B3LYP-D4/C-PCM predicts that the second intermediate (IM2) in the aqueous-phase, H3PO4-promoted hydrolysis of the Si-N bond of silicon nitride modeled as the cluster SiF3-N(SiH3)2 (3 further explicit waters, etchant at 1 mol/L, associative path; at this point: adduct) has a Si–N(leaving group) distance of 1.769 Å, a Si–O bond distance (new bond) of 1.670 Å and an angle of the new bond relative to the bond to the leaving group of 122 °. ωB97X-D3(BJ) predicts that gaseous Si(NH2)⁻ (triplet, anion of: amidosilicon) (remark: a ground state's spin is unsure; the ion is at best metastable) has an internuclear separation R(Si–N) of 1.829 Å. B3LYP-D4/C-PCM predicts that the third activated complex formed as the OH⁻ ion breaks the Si–N bond of Si(OH)3-NH2 (a cluster mimicking silicon nitride) in aqueous solution (3 further explicit waters, etchant at 1 mol/L, associative path; at this point: H transfer) has a Si–N(leaving group) distance of 2.054 Å and an imag. freq. (abs. value) of 818 cm-1. B3LYP-D4/C-PCM gives the sixth transition state in the aqueous cleavage of the Si-N bond of Si(NH2)F2-NH2 (a cluster model of silicon nitride) by H3PO4 (3 further explicit waters, etchant at 1 mol/L, associative path; at this point: Si-N breaks) a Si–N(leaving group) distance of 3.046 Å and an imag. freq. (abs. value) of 118 cm-1. B3LYP-D4/C-PCM gives the fourth transition state in the aqueous cleavage of the Si-N bond of Si(NH2)3-N(SiH3)2 (a cluster model of silicon nitride) by F⁻ with NH4⁺ (3 further explicit waters, etchant at 1 mol/L, its parts already together, associative path; at this point: Si-N breaks) a Si–N(leaving group) distance of 2.965 Å and an imag. freq. (abs. value) of 65 cm-1. B3LYP-D4/C-PCM gives the first transition state of the Si-N bond-breaking wet-etch reaction of Si(NH2)2F-N(SiH3)2 (SiN_x cluster model) with aqueous OH⁻ (3 further explicit waters, etchant at 1 mol/L, associative path; at this point: Si-O forms and H transfer) a Si–N(leaving group) distance of 1.741 Å, an imag. freq. (abs. value) of 90 cm-1, an interatomic distance r(Si-O) for the developing bond of 2.450 Å and an angle θ between the incipient bond and the bond to the leaving group (LG) of 84 °. ωB97X-D3(BJ) predicts that the product complex of the gas-phase reaction Zr(N(CH3)2)4 + SiH(NH2)3 → ZrH(N(CH3)2)3 + Si(NH2)3(N(CH3)2) (singlet; second reactant: a molecular model of a hydride on nitride; surface modeled: silicon nitride) has a Si-N internuclear distance for the bond formed in going from reactants to products of 1.82 Å and a Si–N Mayer BO (bond made in the reaction) of 0.84. B3LYP-D4/C-PCM gives the third intermediate in the aqueous cleavage of the Si-N bond of Si(NH2)3-N(SiH3)2 (a cluster model of silicon nitride) by acetic acid (3 further explicit waters, etchant at 1 mol/L, associative path; at this point: adduct) a Si–N(leaving group) distance of 1.828 Å. B3LYP-D4/C-PCM gives the fourth intermediate in the aqueous cleavage of the Si-N bond of Si(NHSiH3)F2-NHSiH3 (a cluster model of silicon nitride) by HF2⁻ (3 further explicit waters, etchant at 1 mol/L, associative path; at this point: adduct) a Si–N(leaving group) distance of 1.990 Å. ωB97X-D3(BJ) gives the reactant complex of the gas-phase reaction Si(CH3)2(N(CH3)2)2 + Si(O)(OSiH3)2 → Si(CH3)2(N(CH3)2)(OSi(OSiH3)2(N(CH3)2)) (singlet; second reactant: a molecular model of a silanone, which is an Si=O; surface modeled: silica) a scissile Si–N bond distance of 1.87 Å, a silicon-nitrogen bond order from Mayer analysis for the bond that the reaction breaks of 0.71, a Si-O internuclear distance for the bond formed in going from reactants to products of 3.17 Å, a Si–O Mayer BO (bond made in the reaction) of 0.06, a Si-N internuclear distance for the bond formed in going from reactants to products of 1.88 Å and a Si–N Mayer BO (bond made in the reaction) of 0.71. ωB97X-D3(BJ) predicts that the transition state of the gas-phase reaction Si(CH3)3(NHSi(CH3)3) + HOSiH2OSiH2OH → Si(CH3)3(OSiH2OSiH2OH) + Si(CH3)3(NH2) (singlet path; path: proton relay through the neighboring OH; second reactant: a molecular model of a pair of neighbouring silanols; surface modeled: silica) has a Si-N distance (breaking bond) of 1.86 Å, a Si-N Mayer bond order (breaking bond) of 0.78, a H-O distance (shorter breaking bond) of 1.43 Å, a H-O Mayer bond order (shorter breaking bond) of 0.27, a H-O distance (longer breaking bond) of 1.76 Å and a H-O Mayer bond order (longer breaking bond) of 0.21. B3LYP-D4/C-PCM predicts that the second intermediate along the reaction coordinate for Si–N cleavage by HF2⁻ in water (SiCN modeled as a Si(CH3)(NH2)2-NHSiH3 cluster) (3 further explicit waters, etchant at 1 mol/L, associative path; at this point: adduct) has a Si–N(leaving group) distance of 1.869 Å, a Si–F bond distance (new bond) of 1.739 Å and an angle of the new bond relative to the bond to the leaving group of 88 °.